tausonite (STO), biaxial ε∥ = -1%, (110) plane by GGA-PBE → lowest zone-centre optic mode frequency (negative when imaginary) -127.1 1/cm, orientationally averaged electronic relative permittivity εr,∞ 6.309, direction-averaged n(0) 2.512 [lab value: unstrained SrTiO3 (Pm-3m): electronic permittivity = 6.1 (from refractive index squared); unstrained SrTiO3 (cubic perovskite, Pm-3m): refractive index = 2.38 (at 633 nm, 298 K)]
Cs2PbZnBr6 (Pmm2, No. 25) by PET-OMat-S (machine-learned potential) → lowest zone-centre optic mode frequency (negative when imaginary) -121.1 1/cm
BaCaSn2O6 (P4/mmm, No. 123) by rigid-ion Morse (force field) → lowest zone-centre optic mode frequency (negative when imaginary) -42.30 1/cm
HfTiSi2O8 (Immm, No. 71) by PET-OMAD-S (machine-learned potential) → lowest zone-centre optic mode frequency (negative when imaginary) 73.71 1/cm